Compound  Symmetry  System  Theory  Remark  Result
IrCuAl2  Cmme  DFT-r2SCAN optimised structure, a0 < c0 < b0  DFT-PBEsol  -  a-axis ρ₀λ figure of merit in the constant-mean-free-path approximation 51.5 ×10⁻¹⁶ Ω m²; ρ₀λ product along b (constant mean free path approximation) 64.1 ×10⁻¹⁶ Ω m²; resistivity–mean free path product for transport along c, constant-λ approximation 116 ×10⁻¹⁶ Ω m²; ρ0λ from the directionally averaged conductivity in the constant-mean-free-path approximation 68.8 ×10⁻¹⁶ Ω m²
clean (100) surface of TiN  -  C atom (bonded to H and 2 C, and to Ti of the surface; C-C 1.48 Å, C-surface Ti 2.26 Å) of intact adsorbed pyridine, at a coverage of 0.86/nm²  r2SCAN+rVV10  -  interatomic distance between bonded C and H atoms 1.09 angstrom; vertical offset Δz from the highest non-H atom of the pre-adsorption surface 2.2 angstrom
perovskite-structured SrSnO3  -  film orientation (001), biaxial strain 0%, space group Pnma (No. 62), pseudocubic frame with a ≤ b  DFT-PBEsol  the same calculation in r2SCAN+rVV10 missed its lab check; r2SCAN+rVV10 missed a lab check of how strain shifts anatase's soft mode  soft-mode frequency ωs in the a direction 150 cm^-1; soft-mode frequency along the b axis 119 cm^-1; soft phonon frequency for polarization along c 150 cm^-1; soft-mode fraction of the ionic dielectric constant along a 0.12; fractional soft-mode contribution to ε_ion along b 0.12; relative contribution of the soft mode to the lattice dielectric constant along c 0.12
bare Ru(0001)  -  C atom (bonded to 2 H and 2 C; one of 2 alike) of intact adsorbed BuSH, coverage 0.99 per nm²  r2SCAN ΔSCF on r2SCAN+rVV10 geometries  not checked against measurements; at best metastable, as a reacted form is lower; the hole is probably overscreened in this small cell  core-level C 1s binding-energy shift (relative to C bonded to 2 H and 2 C in gaseous BuSH, 1.52 and 1.53 Å from its heavy neighbours, after adding the adsorbate-free surface's work function) -0.72 eV; final-state (screening) part of the C 1s shift (relative to C bonded to 2 H and 2 C in gaseous BuSH, 1.52 and 1.53 Å from its heavy neighbours, after adding the adsorbate-free surface's work function) -1.69 eV
amorphous SiO2 with 4.1 OH per nm²  -  reaction O-[C3H9Si]* + HfCpCl3 → O-Hf(C5H5)Cl2* + [C3H9Si]Cl (HfCpCl3 = trichloro(cyclopentadienyl)hafnium) at a full inhibitor layer of (dimethylamino)trimethylsilane (bound by SiMe3(NMe2) + H* → SiC3H9* + C2H7N; 2.8 per nm²), 1.45 nm² cell, gas at 10 Pa  transition-state theory on rev-vdW-DF2//r2SCAN+rVV10  not checked against measurements; one patch of a glass that a learned potential made; the slab has a lower form; with estimated vibrations  kB T² d ln k/dT for the reaction from the adsorbed state at 250 °C 1.93 eV; log10(k/s⁻¹) from the adsorbed state at 250 °C -7.2; common logarithm of the rate coefficient for the reverse process (per second) at 250 °C 1.5; log10 of the reactive uptake coefficient at 250 °C -21.4
gas-phase dissociative ionization e⁻ + Htfac → tfac⁺ (rearranged) + H + 2 e⁻  -  parent molecule: trifluoroacetylacetone (enol), tfac: the neutral radical of the trifluoroacetylacetonato ligand  B2GP-PLYP-D3(BJ)//ωB97X-D3(BJ)  this method's mean absolute error is over its lab check's limit  thermodynamic threshold (T = 0 K) 12.94 eV
In-Ga-Zn oxide (amorphous, 1:1:2 metal atomic ratio)  -  O atom (neighbours Zn at 1.90 Å (which has 3 O), Zn at 2.01 Å (4 O), Zn at 2.05 Å (4 O), In at 2.26 Å (5 O); 2.4 Å from the defect) at an O vacancy (charge +1; the missing O was bonded to 1 In, 1 Ga and 2 Zn; nearest metals Zn at 1.8 Å, Zn at 2.1 Å, In at 2.1 Å, Ga at 2.4 Å and Zn at 3.5 Å)  DFT-r2SCAN  not checked against measurements; a learned potential made the glass; it may ionize in a larger cell; this form is never the stable one in HSE06  ¹⁷O Fermi contact term -75.0 MHz; smallest-magnitude principal value of the ¹⁷O hyperfine tensor -62.0 MHz; intermediate-magnitude principal value of the ¹⁷O hyperfine tensor -62.0 MHz; principal ¹⁷O HFCC (largest in magnitude) -101 MHz
Si(001)-(2×1) surface terminated with hydrogen except at the reaction site  -  band of the antisymmetric B-H stretch of BH2 bonded to Ge and Si (one mode per cell) at the reacting site after the step BH3(g) → BH2* + H* (at the two atoms of one dimer (bare Si and bare Ge)), slab model with a cell area of 2.4 nm²  rev-vdW-DF2  the product may have lower forms  d_avg of the bonds involved in the stretching mode 1.211 angstrom
bare W(110)  -  ordered monolayer of the thiol C12H23F3S (R-SH → RS* + ½ H2, R = 12,12,12-trifluorododecyl), 4.04 molecules per nm², 2 per cell  optB88-vdW on rev-vdW-DF2 geometries  this kind of calculation missed its lab check; such changes were mostly too negative; noisy by about 0.05 eV  overlayer-induced change in work function ΔW -0.94 eV
gaseous SnCl3(OEt)⁺  -  doublet, cation of: trichloro(ethoxo)tin  ωB97X-D3(BJ)  the ion is at best metastable  largest Cl–Sn–O bond angle 101 deg
gas-phase ligand exchange between Rh(CH2CHCH2)(CO)2 and AlCl3 to form RhCl(CO)2 and Al(CH2CHCH2)Cl2  -  -  ωB97M-V//ωB97X-D3(BJ)  not checked against measurements  enthalpy of the singlet transition state for step 1 of 2 relative to the separated reactants at 298 K -28.4 kJ mol⁻¹
V2N (divanadium nitride)  P-31m  interstitial H diffusion, tunneling neglected, fastest direction, which lies in the (001) plane, at 1 bar H2, assuming a dilute solution and no compound formation  PBEsol + harmonic transition-state theory on rescaled r2SCAN geometries and vibrations  not checked against measurements; reaching this path from the most stable site may cost more; beyond the dilute limit, so only a formal value  base-10 logarithm of the permeability in atoms per meter per second at 100 °C 11.9; base-10 logarithm of the permeability in atoms per meter per second at 400 °C 15.0
SiI2 adsorbed on Si-terminated TiSi(210) (axes b < c < a)  -  -  detailed balance with unit sticking on r2SCAN+rVV10//rev-vdW-DF2  the same calculation in rev-vdW-DF2 missed its lab check on binding energies; a bond is so stretched that an adsorbate may be little more than its pieces  log10 of the thermal desorption rate constant k_des in s⁻¹ at 200 °C -15.4; log10 of the thermal desorption rate constant k_des in s⁻¹ at 300 °C -9.8; log10 of the thermal desorption rate constant k_des in s⁻¹ at 400 °C -5.9
transition state of the gas-phase reaction Ru(C2H5)Cp(CO)2 + cyclo[OSiH2OSiH2OSiH2OSiH2] → Ru(OSiH2OSiH2OSiH2OSiH2CH2CH3)Cp(CO)2  -  singlet path; second reactant: a molecular model of a siloxane ring of four Si; surface modeled: silica  ωB97X-D3(BJ)  -  imaginary frequency magnitude 156 cm^-1; Hirshfeld partial charge summed over the first reactant's atoms 0.57 e
rutile TiO2  -  (100) film at +2% biaxial strain, space group Pnn2  DD-PBE0 on r2SCAN+rVV10 geometries  not checked against measurements  calculated bandgap energy 3.03 eV
dissociation of SiI3N(C(CH3)(NCH3))(CH3)* into SiI2N(C(CH3)(NCH3))(CH3)* and I* on Si-terminated IrSi(011) (b < a < c setting)  -  -  optB88-vdW//rev-vdW-DF2  the same calculation in rev-vdW-DF2 missed its lab check  TS energy vs. gas-phase reactant -1.57 eV
LaNi2Sn2  I4/mmm  r2SCAN structure  r2SCAN with spin–orbit coupling  -  ballistic-limit conductance per cross-sectional area, current crossing the (001) plane 0.633 ×10¹⁵ S/m²; ballistic-limit conductance per cross-sectional area, current crossing the (100) plane 0.558 ×10¹⁵ S/m²; ballistic-limit conductance per cross-sectional area, current crossing the (110) plane 0.552 ×10¹⁵ S/m²; ballistic-limit conductance per cross-sectional area, current crossing the (101) plane 0.601 ×10¹⁵ S/m²; ballistic-limit conductance per cross-sectional area, current crossing the (111) plane 0.575 ×10¹⁵ S/m²
H2* → 2 H* on Zn-precovered Ir(111) (15.5 Zn/nm²)  -  periodic surface cell of 1.03 square nanometres  r2SCAN+rVV10//rev-vdW-DF2  the same calculation in rev-vdW-DF2 missed its lab check on clean surfaces' barriers; only an estimate, as no saddle converged; the clean surface's value is doubtful; it binds differently on the clean surface  ETS(covered) − ETS(clean), both relative to the gas phase 1.37 eV
In-Ga-O in the amorphous phase (In:Ga at. ratio 3:1)  -  O atom (bonded to 4 In; 3.51 Å from the defect) at an O vacancy (charge +2; the missing O was bonded to 3 In; nearest metals In at 2.2 Å, In at 2.3 Å, In at 2.3 Å, In at 3.6 Å and In at 3.6 Å)  LAK on r2SCAN geometries  such values missed their lab check; a learned potential made the glass  ¹⁷O QCC (C_Q) 1.47 MHz
one H2 molecule on free-standing graphene with a single C vacancy  -  dissociated and chemisorbed  RPBE-D3(0) on r2SCAN+rVV10 geometries  one such state, which may not be the lowest  total magnetic moment 2 Bohr magnetons
amorphous InGaZnO4  -  O atom (bonded to 3 In and 1 Ga; 3.76 Å from the defect) at an O vacancy (charge 0; the missing O was bonded to 3 In and 1 Ga; nearest metals Ga at 1.8 Å, In at 2.0 Å, In at 2.3 Å, In at 2.6 Å and Ga at 3.6 Å)  LAK on r2SCAN geometries  such values missed their lab check; a learned potential made the glass; it may ionize in a larger cell  ¹⁷O QCC (C_Q) -2.07 MHz
B_Al substitutional defect at the 180° DW on (21-30) in wz-AlN  -  defect of charge 0, one per 83 Å² of domain wall, +4% biaxial strain at right angles to the polar axis, IDB* advancing by moving its pre-existing kinks (one every 2½ cells)  PBEsol on r2SCAN+rVV10 geometries  not checked against measurements  migration barrier for the domain-wall step through the defect, easier direction 0.559 eV; harder-direction activation barrier for a domain-wall step across the defect 0.584 eV; overall activation energy for the domain wall to cross the defect, easier direction 0.674 eV; overall energy barrier for the domain wall to pass the defect, harder direction 0.674 eV; domain-wall motion barrier without the defect, for the same wall area 0.581 eV
amorphous Si3N4 film surface with NH2 and NH site densities of 4.3 and 4.3 nm⁻², respectively  -  reaction C2H3O2* + H2O → AcOH + OH* at a full inhibitor layer of acetic acid (bound by AcOH + NH2* → C2H3O2* + NH3; 4.3 per nm²), 1.16 nm² periodic slab model  r2SCAN+rVV10  one patch of a glass that a learned potential made; the saddle covers only part of the step; the slab has a lower form; the top comes before the co-reactant splits  qB(reacting Si, TS) from Bader charge analysis 3.18 e; qB(reacting H, TS) from Bader charge analysis 0.63 e
a bilayer of H-MoSTe (S-Mo-Te from the bottom) on WSe2 midway between AbA BcB and AbA CaC stacking  -  sites lettered from the bottom, anions in capitals, strained to a common lattice  rev-vdW-DF2  not checked against measurements  electrostatic potential offset between vacuum plateaus (top minus bottom) 1332.5 mV
dissociation of adsorbed Ni(CH3C(O)CHC(CH2)O) into Ni* and CH3C(O)CHC(CH2)O* on Ni(111)  -  -  rev-vdW-DF2  -  Ni–O distance in the transition state, breaking bond 2.52 angstrom; transition-state imaginary-mode wavenumber with immobile slab atoms, sign dropped 30 cm^-1; net adsorbate charge at the transition state from Bader analysis -0.69 e; zero-point energy correction to the forward activation energy -0.03 eV
(O2)_i in amorphous In–Ga–Zn–O (In:Ga:Zn = 10:1:1)  -  adjacent to a void, where the charge 0 state is a triplet O2 molecule with one O bound to In (2.43 Å) and one bound to no metal  DD-PBE0  a learned potential made the glass; not checked against measurements, and a related check on crystals missed; one site in one model  (0/2−) thermodynamic transition level below the conduction band edge 0.66 eV; (0/−) thermodynamic transition level below the conduction band edge 0.83 eV; (−/2−) thermodynamic transition level below the conduction band edge 0.50 eV
gas-phase reaction Al(dmae)3 → Al(dmae)2 + dmae  -  dmae: 2-dimethylaminoethoxo  PBE0-D3(BJ)  -  interatomic distance from aluminum to the oxygen atom of the leaving ligand in the reactant 1.744 angstrom; interatomic distance from aluminum to the nitrogen atom of the leaving ligand in the reactant 4.210 angstrom; Σ(Wiberg-Mayer bond orders) to the leaving ligand 0.63; relaxed force constant of the dissociating bond 301 N/m; QTAIM charge of the leaving ligand in the reactant -0.85 e; vertical electronic dissociation energy (unrelaxed fragments) 524 kJ mol⁻¹
gaseous AlMe3(NHMe2)  -  name: (dimethylamine)trimethylaluminium  binary-encounter-Bethe (BEB) theory on Hartree-Fock orbitals with an ωB97M-V threshold  not checked against measurements  Maxwellian electron-impact ionization rate coefficient at Te = 2 eV 6.6e-16 m³/s; Maxwellian electron-impact ionization rate coefficient at Te = 3 eV 4.7e-15 m³/s; Maxwellian electron-impact ionization rate coefficient at Te = 5 eV 2.9e-14 m³/s; Maxwellian electron-impact ionization rate coefficient at Te = 10 eV 1.5e-13 m³/s
In-Ga-Zn oxide (amorphous, 1:3:2 metal atomic ratio)  -  O atom (bonded to 2 Ga at 1.81 to 1.82 Å), undefected host, quenched structure no. 5  r2SCAN with semicore states  such values missed their lab check; a learned potential made the glass; the sign means little, as η is near 1  ¹⁷O QCC (C_Q) -5.18 MHz
C–Ge pair (neutral atoms, isolated)  -  pair energy minus the sum of the isolated-atom energies, lowest state found  scalar-relativistic LDA  not checked against measurements  energy relative to the separated atoms at R = 1.5 Å -3.334 eV
clean Ge(001)-2×1  -  reaction Bi (adatom) + Ge (top layer) → Bi (top layer) + Ge (adatom) (an adatom's exchange into the top layer), 2.56 nm² cell  RPBE//r2SCAN+rVV10  not checked against measurements  energy change of the reaction 0.00 eV
SiH3 adsorbed on Si-terminated NiSi2(111) precovered with 3.3 (EtCp) per nm²  -  1.54 nm² cell  rev-vdW-DF2  the layer has a lower arrangement that the search missed; the search may have missed a lower arrangement of the layer  net Bader charge of the adsorbate 0.02 e; ΔWF on adsorption 0.11 eV; maximum harmonic vibrational wavenumber of the adsorbate 2154 cm^-1